rhombohedral SnCr3N (space group #166), -1% biaxial strain in the (11-20) plane; CHGNet 0.3.0 (machine-learned potential); E_strain: 1.120 meV/atom; mean in-plane stress (negative in compression): -1.448 GPa
tetragonal ZrHfO4 (space group #115), -3% biaxial strain in the (001) plane; RPBE; E_strain: 36.27 meV/atom; mean in-plane stress (negative in compression): -16.89 GPa